Within r²SCAN+rVV10, the etch step (*N)2(*NH)SiCl + Cl2(g) → (*N)(*NH)SiCl2 + *NCl (Cl2 breaking the Si-N back bond (to *N)) on β-Si3N4(0001) with 6.0 Cl and 6.0 NH per nm² (1.50 nm² cell) is found to have a zero-point vibrational energy correction to the adsorption energy before reaction of 0.01 eV and a ZPE correction to the reaction energy (separated reactants → product) of 0.02 eV.